We ran LAK on r²SCAN geometries on InAlP2 (P-4m2) doped with carbon to 6.8×10²⁰ cm⁻³ (6.25% of the aluminum sites) (long-range-ordered alloy, q = 0 dopant with periodic images, r2SCAN lattice of the undoped host, site point group m, no SOC) (remark: not checked against measurements; another form is close in energy, and other methods may prefer it) and found that its Γ→Z conduction valley energy at fraction 0.21 relative to the conduction band edge (undoped host) is 0.137 eV, its change upon doping in the energy offset from the CBM of the conduction valley at fractional position 0.21 on the path from Γ to Z is 0.035 eV, its energy of the conduction valley at R relative to the band edge in the undoped host is 0.323 eV and its doping-induced change in the R conduction-valley energy relative to the CBM is -0.202 eV.